Computed values

We ran harmonic transition-state theory on r2SCAN+rVV10//rev-vdW-DF2 on the reaction Mo((CH3)3CN)2(N(CH3)2)2* → Mo(CH3C(CH2)(CH3)N)((CH3)3CN)(N(CH3)2)2* + H* on Mo(321) precovered with 7.8 H per nm² (1.67 nm² cell) (remark: the same calculation in rev-vdW-DF2 missed its lab check on clean surfaces' barriers; may be too fast, as any rise to the separated fragments isn't counted) and found that its log10 of the forward rate constant in s⁻¹ (200 °C) is 7.1, its log10 of the forward rate constant in s⁻¹ (300 °C) is 8.0, its log10 of the forward rate constant in s⁻¹ (400 °C) is 8.7 and its log10 of the reaction probability per collision from the gas (300 °C, if the layer doesn't block it) is 0.0.

When the reaction Rh(hfac)(CO)2* → Rh(CO)2* + hfac* on Rh(211) precovered with 11.2 B per nm² (1.78 nm² cell, hfac: hexafluoroacetylacetonate) is calculated with harmonic transition-state theory on RPBE//rev-vdW-DF2 (remark: the surface itself rearranges; DFT didn't follow the whole path; may be too fast, as any rise to the separated fragments isn't counted), the log10 of the forward rate constant in s⁻¹ (200 °C) is 7.4, the log10 of the forward rate constant in s⁻¹ (300 °C) is 8.4, the log10 of the forward rate constant in s⁻¹ (400 °C) is 9.2 and the log10 of the reaction probability per collision from the gas (300 °C) is -6.1.

We ran harmonic transition-state theory on r2SCAN+rVV10//rev-vdW-DF2 on H atom transfer from adsorbed AlH(CH2CHCH2) to the Al-terminated NiAl(100) surface, leaving Al(CH2CHCH2)* (remark: the same calculation in rev-vdW-DF2 missed its lab check on barriers) and found that its log10 of the forward rate constant in s⁻¹ (200 °C) is 9.1, its log10 of the forward rate constant in s⁻¹ (300 °C) is 9.9, its log10 of the forward rate constant in s⁻¹ (400 °C) is 10.5 and its log10 of the backward rate constant in s⁻¹ (300 °C, per site at unit coverages) is 7.7.

When the reaction ScI3* + SiH3* → ScI2* + SiH3I* on Sc/Si-terminated ScSi(010) (axes c < a < b) is calculated with harmonic transition-state theory on RPBE//rev-vdW-DF2 (remark: the barrier may be too low, as DFT didn't follow the whole path; the path's real top is probably higher; only an estimate, as no saddle converged), the log10 of the forward rate constant in s⁻¹ (200 °C, per site at unit coverages) is -4.3, the log10 of the forward rate constant in s⁻¹ (300 °C, per site at unit coverages) is -1.2 and the log10 of the forward rate constant in s⁻¹ (400 °C, per site at unit coverages) is 1.0.

We ran harmonic transition-state theory on optB88-vdW//rev-vdW-DF2 on the reaction C2H5* → C2H4* + H* on Al-terminated D023-ZrAl3(110) (remark: the same calculation in rev-vdW-DF2 missed its lab check on barriers) and found that its log10 of the forward rate constant in s⁻¹ (200 °C) is 0.4, its log10 of the forward rate constant in s⁻¹ (300 °C) is 2.6, its log10 of the forward rate constant in s⁻¹ (400 °C) is 4.1 and its log10 of the backward rate constant in s⁻¹ (300 °C, per site at unit coverages) is 3.2.

When the reaction Ir(acac)(CO)2* → Ir(CH3C(O)CC(CH3)O)(CO)2* + H* on Ir(211) precovered with 5.5 H per nm² (1.82 nm² cell, acac: acetylacetonate) is calculated with harmonic transition-state theory on optB88-vdW//rev-vdW-DF2 (remark: the same calculation in rev-vdW-DF2 missed its lab check on clean surfaces' barriers; an adsorbed state may be short-lived; the barrier may be far too high, as the path may not begin at the reactant's lowest pose; may be too fast, as any rise to the separated fragments isn't counted), the log10 of the forward rate constant in s⁻¹ (200 °C) is 6.9, the log10 of the forward rate constant in s⁻¹ (300 °C) is 8.1 and the log10 of the forward rate constant in s⁻¹ (400 °C) is 9.0.

When the reaction Ni(dmap)2* + H* → Ni(dmap)* + Hdmap* on Ni/Si-terminated NiSi(010) (axes b < a < c) (Hdmap: 1-dimethylamino-2-propanol, dmap: 1-dimethylamino-2-propoxide) is calculated with harmonic transition-state theory on optB88-vdW//rev-vdW-DF2 (remark: the same calculation in rev-vdW-DF2 missed its lab check on barriers; the surface itself rearranges; the path's real top is probably higher; only an estimate, as no saddle converged), the log10 of the forward rate constant in s⁻¹ (200 °C, per site at unit coverages) is 2.3, the log10 of the forward rate constant in s⁻¹ (300 °C, per site at unit coverages) is 3.9, the log10 of the forward rate constant in s⁻¹ (400 °C, per site at unit coverages) is 5.1 and the log10 of the backward rate constant in s⁻¹ (300 °C, per site at unit coverages) is -0.4.

We ran harmonic transition-state theory on RPBE//rev-vdW-DF2 on the reaction Al(CH3CH(CH2)CH3)3* → Al(CH3CH(CH2)CH3)2* + CH3CH(CH2)CH3* on Al-terminated θ-CuAl2(001) precovered with 1.1 iPr-amd per nm² (1.83 nm² cell, iPr-amd: N,N'-diisopropylacetamidinate) (remark: an adsorbed state may be short-lived; the layer rearranges into a higher form than its reference, and a lower one may exist; the barrier may be far too high, as the top wasn't joined to the reactant; no saddle, as the path falls straight to the products; may be too fast, as any rise to the separated fragments isn't counted; the reactant is unbound in this method, so this means little) and found that its log10 of the forward rate constant in s⁻¹ (200 °C) is -4.0, its log10 of the forward rate constant in s⁻¹ (300 °C) is -1.4 and its log10 of the forward rate constant in s⁻¹ (400 °C) is 0.4.

We ran harmonic transition-state theory on optB88-vdW//rev-vdW-DF2 on the reaction H2* → 2 H* on Ni-terminated δ-Ni2Si(100) (axes b < a < c) precovered with 5.7 SiCl per nm² (surface cell area 1.05 nm²) (remark: the same calculation in rev-vdW-DF2 missed its lab check on clean surfaces' barriers) and found that its log10 of the forward rate constant in s⁻¹ (200 °C) is 11.1, its log10 of the forward rate constant in s⁻¹ (300 °C) is 11.4, its log10 of the forward rate constant in s⁻¹ (400 °C) is 11.7, its log10 of the backward rate constant in s⁻¹ (300 °C, per site at unit coverages) is 10.6 and its log10 of the reaction probability per collision from the gas (300 °C, if the layer doesn't block it) is -1.1.

When the decomposition of SiHI* into SiI* and H* over the Mo/Si-terminated (110) facet of MoSi2 in its tetragonal phase is calculated with harmonic transition-state theory on r2SCAN+rVV10//rev-vdW-DF2 (remark: the same calculation in rev-vdW-DF2 missed its lab check on barriers; only an estimate, as no saddle converged; further bonds break past the saddle), the log10 of the forward rate constant in s⁻¹ (200 °C) is 12.6, the log10 of the forward rate constant in s⁻¹ (300 °C) is 12.6, the log10 of the forward rate constant in s⁻¹ (400 °C) is 12.6 and the log10 of the backward rate constant in s⁻¹ (300 °C, per site at unit coverages) is 10.8.

We ran harmonic transition-state theory on rev-vdW-DF2 on the decomposition of adsorbed Ru(CH2CHCHCH2)(CO)3 to adsorbed Ru(CO)3 and CH2CHCHCH2 over the ruthenium (0001) surface with 1.9 preadsorbed CH2CHCHCH2 per square nanometer (surface cell area 1.59 nm²) (remark: this method missed its lab check on clean surfaces' barriers; a ligand is bound by another atom than usual; may be too fast, as any rise to the separated fragments isn't counted) and found that its log10 of the forward rate constant in s⁻¹ (200 °C) is 2.3, its log10 of the forward rate constant in s⁻¹ (300 °C) is 4.2 and its log10 of the forward rate constant in s⁻¹ (400 °C) is 5.5.

When the reaction CH3O* + NH3* → CH3OH* + NH2* on Hf/N-terminated HfN(100) is calculated with harmonic transition-state theory on RPBE//rev-vdW-DF2 (remark: a lower minimum lies just before the saddle), the log10 of the forward rate constant in s⁻¹ (200 °C, per site at unit coverages) is -0.9, the log10 of the forward rate constant in s⁻¹ (300 °C, per site at unit coverages) is 1.3 and the log10 of the forward rate constant in s⁻¹ (400 °C, per site at unit coverages) is 2.8.

When H transfer to the surface (SiH3N(CH3)2* → SiH2N(CH3)2* + H*) on the Si-terminated C54-TiSi2(111) slab with a preadsorbed Si adlayer of 8.8 atoms nm⁻² (surface cell area 1.36 nm²) is calculated with harmonic transition-state theory on rev-vdW-DF2 (remark: this method missed its lab check on clean surfaces' barriers), the log10 of the forward rate constant in s⁻¹ (200 °C) is 5.5, the log10 of the forward rate constant in s⁻¹ (300 °C) is 6.6, the log10 of the forward rate constant in s⁻¹ (400 °C) is 7.4, the log10 of the backward rate constant in s⁻¹ (300 °C, per site at unit coverages) is 3.3 and the log10 of the reaction probability per collision from the gas (300 °C) is -4.1.

We ran harmonic transition-state theory on RPBE//rev-vdW-DF2 on the reaction AlH(CH3)2* → Al(CH3)2* + H* on Al-terminated γ-TiAl(110) precovered with 17.5 Al per nm² (1.37 nm² cell) (remark: an adsorbed state may be short-lived) and found that its log10 of the forward rate constant in s⁻¹ (200 °C) is 8.7, its log10 of the forward rate constant in s⁻¹ (300 °C) is 9.6, its log10 of the forward rate constant in s⁻¹ (400 °C) is 10.3 and its log10 of the backward rate constant in s⁻¹ (300 °C, per site at unit coverages) is 11.5.

We ran harmonic transition-state theory on optB88-vdW//rev-vdW-DF2 on the reaction Ru(C2H5)Cl(CO)3* → RuCl(CO)3* + C2H5* on Al/Ru-terminated RuAl(110) (remark: the same calculation in rev-vdW-DF2 missed its lab check on barriers; a ligand is bound by another atom than usual) and found that its log10 of the forward rate constant in s⁻¹ (200 °C) is -3.4, its log10 of the forward rate constant in s⁻¹ (300 °C) is -0.5 and its log10 of the forward rate constant in s⁻¹ (400 °C) is 1.5.

We ran harmonic transition-state theory on optB88-vdW//rev-vdW-DF2 on Br loss from SiBr3CH3* to give SiBr2CH3* and Br* on the Si-terminated (210) facet of HfSi (axis convention b < c < a) (remark: the same calculation in rev-vdW-DF2 missed its lab check on barriers; the saddle is mainly another motion than the bond's breaking) and found that its log10 of the forward rate constant in s⁻¹ (200 °C) is 10.3, its log10 of the forward rate constant in s⁻¹ (300 °C) is 10.6, its log10 of the forward rate constant in s⁻¹ (400 °C) is 10.9, its log10 of the backward rate constant in s⁻¹ (300 °C, per site at unit coverages) is -8.2 and its log10 of the reaction probability per collision from the gas (300 °C) is 0.0.